DFT results

According to DFT (PBE), a sheet of SnZrTe4 (+3% biaxial strain in its plane) has an electronic DOS in a window of about ±0.2 eV centered on the Fermi energy of 0.402 states/eV per atom, a strain energy of 12.47 meV per atom and a mean in-plane 2D stress (positive = tensile) of 1.364 N/m.
At the AM05 level, Mn3Ge (Pm-3m) shows a magnetic moment of 1.2 Bohr magnetons per atom. As measured, Mn3Ge (D0_22, I4/mmm) has a saturation moment per atom of 0.23 μB (298 K, composition Mn3.4Ge).
According to PBE+D3(BJ), B2NAs (Cmm2) (constrained to the B2NP lattice) has an electronic DOS in a window of about ±0.2 eV centered on the Fermi energy of 0.045 states/eV per atom.
At the DFT (PBEsol) level, BaSrZr2O6 (Amm2) (-1.5% biaxial strain in the (100) plane) shows a largest O–ligand distance in the first coordination shell of 2.118 Å and a lattice strain Δd/d_0 of the (100) planes of 0.761 %.